Calculated properties

At the PBEsol level, orthorhombic YAlIn$_2$N$_4$ [Pmm2, orthorhombic] shows a volume per atom of 12.1 Å³ per atom.

According to MACE-MPA-0 (machine-learned potential), tetragonal Fe$_{13}$Mn$_3$ [P4/mmm, tetragonal] (-1.5% equibiaxial strain in (001)) has a strain-induced change in total energy of 2.700 meV atom⁻¹ and an average in-plane normal stress (+ tensile, − compressive) of -2.377 GPa.